Computed values

Ir(111) (clean surface), Si atom (in C6H14NSi; bonded to N, and to 3 Ir of the surface) of reacted SiH3(NiPr2) (split into C6H14NSi (on Ir) and 3 × H (on Ir)), θ = 0.98 nm⁻² by r2SCAN on r2SCAN+rVV10 geometries (remark: other products may be lower) → ground-state q_Bader(Si) 2.15 e, Bader charge of Si with the core hole (hole charge included) 1.03 e, core-hole-induced increase in the adsorbate's Bader electron count (overestimates CT) 1.93
one Ru atom on free-standing monolayer 1H-MoS2 with two S vacancies, one in each face and as close as they can be, at the transition state for passing through by r2SCAN+rVV10 → d_⊥ from the sheet mid-plane 0.00 Å, Q_B(Ru) -0.37 e, local magnetic moment on the Ru atom from Hirshfeld partitioning 0.91 μ_B, total magnetic moment 2 μ_B, shortest Ru-Mo distance 2.19 Å, energy required to deform the sheet 3.68 eV
H⁻ formation from gaseous RhH(PF3) by electron-induced ion-pair dissociation, leaving Rh(PF3)⁺ by ωB97M-V//ωB97X-D3(BJ) (remark: not checked against measurements; unsure, as CCSD(T) disagrees) → thermochemical onset at 0 K 9.62 eV
amorphous indium-gallium oxide (2:1 In:Ga), 48 In atoms, melt-quench model no. 2, without defects by r2SCAN with semicore states (remark: such values missed their lab check, which had only other elements; a learned potential made the glass) → mean absolute C_Q(¹¹⁵In) (all sites) 224 MHz, mean absolute ¹¹⁵In quadrupolar coupling constant C_Q over the 3 sites coordinated by 4 O atoms 232 MHz, mean absolute ¹¹⁵In quadrupolar coupling constant C_Q over the 11 sites coordinated by 5 O atoms 252 MHz, mean absolute ¹¹⁵In quadrupolar coupling constant C_Q over the 30 sites coordinated by 6 O atoms 211 MHz, mean absolute ¹¹⁵In quadrupolar coupling constant C_Q over the 4 sites coordinated by 7 O atoms 238 MHz